DFT results

CCSD(T)//ωB97X-D3(BJ) run on gas-phase DI channel e⁻ + SiH3Cl → 2e⁻ + SiH2Cl⁺ + H (remark: not checked against measurements) finished: thermodynamic threshold energy at 0 K = 11.76 eV
harmonic transition-state theory on RPBE//rev-vdW-DF2 run on the reaction SiClI2* → SiClI* + I* on Si-terminated ZrSi2(021) (axes c < a < b) finished: log10 of the forward rate constant in s⁻¹ at 200 °C = 10.2, log10 of the forward rate constant in s⁻¹ at 300 °C = 10.6, log10 of the forward rate constant in s⁻¹ at 400 °C = 11.0, log10 of the backward rate constant in site⁻¹ s⁻¹ at 300 °C and unit coverages = 1.7
r2SCAN + harmonic transition-state theory run on Ru (ruthenium metal) (space group P63/mmc), B_i migration, in the (001) plane, where transport is slowest (remark: this method missed its lab check on diffusivities) finished: base-10 logarithm of the diffusivity D (m²/s) at 100 °C = -32.3, base-10 logarithm of the diffusivity D (m²/s) at 400 °C = -20.3, base-10 logarithm of the diffusivity D (m²/s) at 800 °C = -14.7, effective activation energy of diffusivity, −k_B d(ln D)/d(1/T), at 400 °C = 1.99 eV, log₁₀ of the diffusivity prefactor in m²/s at 400 °C = -5.4
DFT-r2SCAN run on indium zinc oxide (amorphous, 1 In per 3 Zn), Zn atom (bonded to 4 O; 3.40 Å from the defect) at interstitial H (charge -1; as a hydroxyl; nearest metals Zn at 2.4 Å, Zn at 2.4 Å, In at 2.5 Å, In at 2.6 Å and Zn at 3.4 Å) (remark: not checked against measurements; a learned potential made the glass; it may ionize in a larger cell; metals trap two of the electrons, and in HSE06 such forms are almost never as stable as charge +1; without the cell's charged background, about 0.2 eV higher per unit of positive charge; with the core hole its sign may differ) finished: initial-state ΔBE(Zn 1s) vs. the Zn mean in the defect-free film = -0.41 eV, initial-state zinc 1s core-electron binding energy minus that of the same atom without the defect = -0.03 eV
rev-vdW-DF2 with HSE06 band edges run on 2H-MoS2 (space group P63/mmc), La on Mo's site, with the pure elements as reservoirs (remark: not converged with the cell's size; not checked against measurements) finished: midgap formation energy = 1.83 eV, favoured charge state with the Fermi energy at the middle of the band gap = -2 e
r2SCAN + a wind-force scattering model run on Nb (niobium metal) (space group Im-3m), exchange of a solute Sn atom with a neighboring Nb vacancy, jump vector (0.5, 0.5, 0.5) in fractional coordinates, jump length 2.86 Å (remark: this method missed its lab check; its sign is often wrong in transition metals) finished: electromigration wind-force coefficient K, Z*_wind × ρ, with j parallel to the jump vector (negative = force in the direction of electron flow) = 82 uOhm cm
rev-vdW-DF2 on r2SCAN+rVV10 geometries run on single Rh atom on suspended single-layer GaS with one V_S in the top face (remark: not checked against measurements; leaving the opening costs more) finished: permeation barrier across the sheet, referenced to the lowest-energy site = 3.68 eV
transition-state theory on rev-vdW-DF2//r2SCAN+rVV10 run on bare Mo(110), Mo(CO)6 adsorbed on a full inhibitor layer of 1,3-dimethylimidazol-2-ylidene (bound by IMe → C5H7N2* + ½ H2; 2.6 per nm²), less one molecule per cell,, 1.54 nm² cell, gas at 10 Pa (remark: not checked against measurements; with estimated vibrations) finished: log10 of the equilibrium fractional coverage by the intact molecule at 250 °C, ignoring reactions = -10.5
DFT-PBEsol run on MnP-type NiSi with P substituted on Si sites at the (110) twin boundary, 1 solute atom per 0.68 nm² (remark: not checked against measurements; the fracture surfaces are metastable) finished: Rice-Wang ΔW_sep per solute, no solute migration to a better surface site after cleavage (< 0 embrittling) = -0.69 eV
r2SCAN+rVV10//rev-vdW-DF2 run on decomposition of surface-bound Al(CH3CH(CH2)CH3)Br to adsorbed Al(CH3CH(CH2)CH3) and an adsorbed bromine atom on the aluminum-terminated (110) face of γ-TiAl (remark: this method puts whole depositions too far uphill; the slab's lower magnetic state isn't used) finished: reaction energy for separately adsorbed reactants and products = 0.09 eV
r2SCAN ΔSCF run on zinc-blende SiGe (space group F-43m), B on Si's site next to interstitial O, an ordered alloy, charge -1, atom: Ge with 1 O at 1.81 Å, 1 B at 2.09 Å and 2 Si at 2.41 Å, 1.8 Å from the defect (remark: such values missed their lab check; one k-point can split like atoms by about 0.3 eV; it made Ge-O's shifts about four times too small) finished: ΔBE(Ge 2p) vs. defect-free bulk = -0.03 eV
DFT-r2SCAN run on one additional F atom incorporated in an amorphous Ta2N matrix, mean across simulation boxes, uncorrected for zero-point motion (remark: not checked against measurements; a cell of the glass isn't fully settled; a most stable site has a host atom moved to another place, and a lower one may have been missed; a learned potential made the glass) finished: energy of solution per solute atom at the most favorable site with respect to gas-phase F2 = -3.95 eV
harmonic transition-state theory on optB88-vdW//rev-vdW-DF2 run on reaction Ir(CH2CHCH2)2* + O* → Ir(CH2CHCH2)(CH2CCH2)* + OH* on the Ir(111) surface (remark: the same calculation in rev-vdW-DF2 missed its lab check on barriers; the barrier may be far too high, as the path may not begin at the reactant's lowest pose) finished: log10 k_fwd (s⁻¹ per site, unit coverages) at 200 °C = -1.7, log10 k_fwd (s⁻¹ per site, unit coverages) at 300 °C = 0.9, log10 k_fwd (s⁻¹ per site, unit coverages) at 400 °C = 2.8, log10 of the backward rate constant in site⁻¹ s⁻¹ at 300 °C and unit coverages = 0.9
DFT-r2SCAN run on amorphous InGaZnO4 of low density (4.75 g/cm³), Ga atom (with a share of the trapped electrons; neighbours O at 1.82, 1.91 and 2.03 Å; nearest metal Zn at 2.49 Å; 2.35 Å from the defect) at an O vacancy (charge 0; the missing O was bonded to 2 Ga and 1 Zn; nearest metals Ga at 2.1 Å, Ga at 2.4 Å, Zn at 2.6 Å, In at 3.6 Å and In at 3.6 Å) (remark: such values missed their lab check; a learned potential made the glass) finished: ⁷¹Ga QCC (C_Q) = -27.1 MHz, EFG asymmetry parameter η = 0.63
HSE06 at r2SCAN's lattice run on diamond cubic Si (space group Fd-3m), S on Si's site next to Sb on Si's site, charge 0, C3v symmetry finished: ⟨d(S–Si)⟩ (defect S, 3 neighbors, 64-site cell) = 2.314 angstrom
r2SCAN+rVV10//rev-vdW-DF2 run on Si2H6 on Si-terminated tetragonal WSi2(112) (remark: the same calculation in rev-vdW-DF2 missed its lab check on binding energies) finished: G_ads (harmonic), 10 Pa, 200 °C = 0.71 eV, G_ads (harmonic), 10 Pa, 300 °C = 0.92 eV, G_ads (harmonic), 10 Pa, 400 °C = 1.13 eV
RPBE//rev-vdW-DF2 run on reaction Co(acac)* → Co(CH3C(O)CHC(CH2)O)* + H* on Co/Si-terminated CoSi(100), acac: acetylacetonate finished: forward activation barrier from the adsorbed reactant = 0.91 eV
ωB97M-V//PBE0-D3(BJ) run on gas-phase reaction Ti(SiMe3)(NMe2)3 → Ti(NMe2)3 + SiMe3 (remark: not checked against measurements) finished: bond-breaking enthalpy at 298 K = 225.5 kJ/mol, Gibbs energy change on reaction at 298 K and 1 bar = 168 kJ/mol, Gibbs energy change on reaction at 500 K and 1 bar = 128 kJ/mol, Gibbs energy change on reaction at 700 K and 1 bar = 89 kJ/mol
r2SCAN ΔSCF run on gallium zinc oxide (amorphous, 1 Ga per 1 Zn), Ga atom (with a share of the trapped electrons; neighbours O at 1.93, 1.94 and 1.95 Å; nearest metal Zn at 2.51 Å; 1.57 Å from the defect) at an O vacancy (charge 0; the missing O was bonded to 2 Ga and 1 Zn; nearest metals Zn at 1.6 Å, Ga at 1.6 Å, Ga at 2.7 Å, Zn at 3.7 Å and Ga at 3.7 Å) (remark: not checked against measurements; a learned potential made the glass) finished: XPS chemical shift ΔE_b of the Ga 2p level relative to its mean in the defect-free film = -0.51 eV
transition-state theory on ωB97M-V//r2SCAN+rVV10 run on amorphous Si3N4 with 4.3 NH2 and 4.3 NH per nm², reaction NH2* + BuNH2 → C4H10N* + NH3 (BuNH2 = butylamine), 1.16 nm² cell, gas at 10 Pa (remark: r2SCAN+rVV10 missed its lab check on sticking probabilities; a higher saddle may lie on the way; its edge-sharing tetrahedra may be unusually reactive; one patch of a glass that a learned potential made; the slab has a lower form; with estimated vibrations) finished: log10 of the forward rate constant from the adsorbed state (s⁻¹) at 250 °C = -4.8
scalar-relativistic MP2 run on Ge–Y pair (neutral atoms, isolated), lowest state found, classical two-body scattering using the repulsive portion of V(R), COM collision energy (remark: not checked against measurements; less sure, as one determinant describes the pair poorly) finished: momentum-transport cross section for collisions at 100 eV = 4.42 Å², momentum-transport cross section for collisions at 300 eV = 2.68 Å², momentum-transport cross section for collisions at 1000 eV = 1.44 Å², momentum-transport cross section for collisions at 3000 eV = 0.767 Å²
HISS + one-dimensional multiphonon theory with HSE06 coupling run on α-quartz SiO2 (space group P3221), interstitial Ag, net spin 1 μB at charge 0 and 0 μB at charge -1, in a metastable form at charge -1 (remark: one charge is never the lowest (negative U); near or past the s-wave limit, so it only shows fast capture; such values missed their lab check badly, and real capture can be far faster) finished: direct MPE electron capture cross section at room temperature (initial charge 0) = 2.1e-14 cm²
scalar-relativistic r2SCAN run on Ar–Co pair (neutral atoms, isolated), lowest electronic state found, unrestricted calculation finished: ⟨S^2⟩ at 0.5 Å separation = 0.76, ⟨S^2⟩ at 0.6 Å separation = 0.75, ⟨S^2⟩ at 0.7 Å separation = 0.75, ⟨S^2⟩ at 0.8 Å separation = 0.76, ⟨S^2⟩ at 0.9 Å separation = 0.76, ⟨S^2⟩ at 1 Å separation = 0.75
RPBE on r2SCAN+rVV10 geometries run on single Al atom on freestanding 1T-ZrS2 monolayer with one S vacancy in the top S layer (remark: not checked against measurements) finished: energy barrier for penetration through the sheet from above, measured from the landing site = 1.82 eV, E_b(bottom→top) through the sheet, referenced to the landing site = 1.74 eV